Computed values

DFT (r2SCAN) run on HfS (hafnium monosulfide) [#225], spin polarisation off finished: heat of formation = -1.24 eV/atom
DFT (r2SCAN) run on ReMn3O6 [#7] finished: shear modulus μ = 55 GPa, elastic modulus (E) = 144 GPa
hybrid DFT (HSE06) run on Ti2CdMgO6 [#146] finished: mean atomic volume = 10.9 Å^3/atom
r²SCAN+rVV10 run on Mo3KTe3 [#176] finished: bulk elastic modulus = 36 GPa